First-principles data

K2AuCuS2 (C2/m) by GGA-PBEsol -> shear modulus (VRH average) 7.42 GPa, VRH-averaged elastic modulus E 19.72 GPa, νH 0.329, polycrystalline longitudinal sound velocity 2.732 km s⁻¹, polycrystalline transverse sound velocity 1.379 km s⁻¹